Simulation summary

formula, symmetry, case, theory, remark, energy of substitution [eV]
Nb₄Pt₅Sn₅, "P1, no. 1", "Ni substitutional on Pt (7-fold site), sublattice concentration 1/10", HSE06, doubtful: it includes the strain energy of another functional's geometry, 1.11